{"compound": "In3Cu8Hf", "space_group": "P3m1, no. 156", "system": "neutral vacancy on the Cu sublattice (site 1 of 4), 36 atoms per supercell", "method": "r²SCAN", "density of states within about 0.4 eV of the Fermi level [states/eV per atom]": 0.321}
{"compound": "Ga3ZnAu4La2", "space_group": "P-4m2, no. 115", "system": "In at the Ga position (5-fold site), substitution level 1/12", "method": "PBEsol", "density of states within about 0.4 eV of the Fermi level [states/eV per atom]": 0.566}
{"compound": "Nb6Zn7", "space_group": "R-3m", "system": "Zr substituting for Nb (15-fold site), 1 in 24", "method": "SOGGA", "density of states within about 0.4 eV of the Fermi level [states/eV per atom]": 0.677}
{"compound": "Al3Pt2", "space_group": "P-3m1, no. 164", "system": "Na at the Al position (6-fold site), substitution level 1/18", "method": "PBEsol", "density of states within about 0.4 eV of the Fermi level [states/eV per atom]": 0.216}